Calculations on Zr3SSe3Te2 (P3m1, #156) (-2.4% biaxial strain in the (0001) plane) with vdW-DF-cx yield a density of states within about 0.2 eV of the Fermi energy of 0.275 states/eV per atom, a strain energy per atom of 10.11 meV/atom and an average in-plane stress (tensile positive) of -2.616 GPa.
With PBEsol, we obtain for ordered Ti0.75Zr0.25C (Cmmm, #65) (on the lattice of Ti3VC4) a density of states within about 0.2 eV of the Fermi energy of 0.146 states/eV per atom.
Calculations on Ba2WCuO6 (I4/mmm) with PBEsol yield a density of states within about 0.2 eV of the Fermi energy of 0.139 states/eV per atom, a spin polarization ratio near the Fermi energy of -16.69 % and a highest spin magnetic moment among all atomic sites of 0.549 μB.
With r2SCAN, we obtain for In3Sc2P5 (R-3m, #166) a density of states within about 0.2 eV of the Fermi energy of 0.172 states/eV per atom.
With PBEsol, we obtain for NbMoRuPt (F-43m, #216) (on the lattice of NbMoRuNi) a density of states within about 0.2 eV of the Fermi energy of 1.012 states/eV per atom and a mean Fermi velocity ⟨vF⟩ of 3.578 10⁵ m/s.
With PBEsol, we obtain for Au3Sn4 (R-3m, #166) a density of states within about 0.2 eV of the Fermi energy of 0.425 states/eV per atom.
Calculations on Zr2RuGe2 (P4/mbm) (+1% uniaxial strain along [110], other dimensions held) with HSEsol yield a density of states within about 0.2 eV of the Fermi energy of 0.234 states/eV per atom, a strain energy per atom of 1.832 meV/atom and a uniaxial stress (tension positive) of 3.436 GPa.
With PBEsol, we obtain for TiPtGe (P4/nmm, #129) (+1.5% biaxial strain in the (001) plane) a density of states within about 0.2 eV of the Fermi energy of 0.361 states/eV per atom, a strain energy per atom of 5.393 meV/atom and an average in-plane stress (tensile positive) of 3.184 GPa.
Calculations on MoP2 (Cmc21) (at 9 GPa) with r2SCAN+rVV10 yield a density of states within about 0.2 eV of the Fermi energy of 0.149 states/eV per atom.
With r2SCAN, we obtain for Sc4Ag2MgAl (R-3m) (+0.75% uniaxial strain along [11-20]) a density of states within about 0.2 eV of the Fermi energy of 0.831 states/eV per atom, a strain energy per atom of 0.322 meV/atom and a uniaxial stress (tension positive) of 0.641 GPa.
With rVV10, we obtain for Ca2N (R-3m) a density of states within about 0.2 eV of the Fermi energy of 0.321 states/eV per atom and a mean Fermi velocity ⟨vF⟩ of 4.352 10⁵ m/s.
Calculations on Ti4CoCu3 (I4mm, #107) (+1.6% biaxial strain in the (001) plane) with LDA yield a density of states within about 0.2 eV of the Fermi energy of 0.914 states/eV per atom.
Calculations on VPbO2 (R-3m) with r2SCAN+SOC yield a density of states within about 0.2 eV of the Fermi energy of 0.554 states/eV per atom, a highest spin magnetic moment among all atomic sites of 1.721 μB and a magnitude of the largest atomic orbital magnetic moment of 0.031 μB.
Calculations on CeNiCd (P-62m, #189) with r2SCAN yield a density of states within about 0.2 eV of the Fermi energy of 1.355 states/eV per atom.
With r2SCAN, we obtain for FeCo5Ga4 (P4/mmm, #123) a density of states within about 0.2 eV of the Fermi energy of 0.352 states/eV per atom, a spin polarization ratio near the Fermi energy of 44.61 % and a highest spin magnetic moment among all atomic sites of 2.981 μB.
With SCAN+rVV10, we obtain for ZrHf4Co (P4/mmm, #123) a density of states within about 0.2 eV of the Fermi energy of 1.067 states/eV per atom.